Calculated properties

[PBEsol on rescaled r2SCAN geometries] molybdenum mononitride (MoN) (Pnma), Br_i defect, Br at its most stable position, relative to Br2 gas (remark: not checked against measurements; the defect's cell may have distorted, which slightly raises its energy; the small cell strains the interstitial, raising its energy): E_sol (no ZPE) = 7.94 eV, impurity solution energy after r2SCAN zero-point correction = 7.98 eV
[RPBE + harmonic transition-state theory on rescaled rev-vdW-DF2 geometries and vibrations] outward diffusion of B at the Ru(10-10) surface, 1.4 B atoms/nm², from its most stable site up to 2.15 Å deep to that on the surface (remark: not checked against measurements; a host atom moved far off its site): log₁₀[k(200 °C)/s⁻¹] = 4.4, log₁₀[k(300 °C)/s⁻¹] = 5.9, log₁₀[k(400 °C)/s⁻¹] = 7.0
[r2SCAN with a full core hole] amorphous In-Ga oxide (In:Ga = 1:5), O atom (neighbours Ga at 1.83 Å (which has 4 O), Ga at 1.87 Å (4 O), Ga at 1.89 Å (4 O)), defect-free, quenched sample 4, 1 eV broadening, energy scale calibrated to ZnO's measured peak (remark: not checked against measurements; a learned potential made the glass): O K-edge absorption intensity at the top of peak 1 of 4 (as a cross section) = 1.58 Mb, oxygen K-edge photoabsorption cross section at peak 2 of 4 = 0.73 Mb, O K-edge XANES peak cross-section (peak 3 of 4) = 0.42 Mb, maximum cross-section of the 4th of 4 peaks in the O K-edge absorption spectrum = 0.44 Mb
[DD-r2SCAN] hexagonal lanthanum sesquioxide (P-3m1), Fe_La defect, spin-polarized, total moment 7 μB at charge state +2 and 6 μB at charge state +1 (remark: such values missed their lab check): vertical photoluminescence energy for electron capture at charge +2 = 3.55 eV, vertical optical ionization energy, electron to the conduction band, initial charge state +1 = 5.97 eV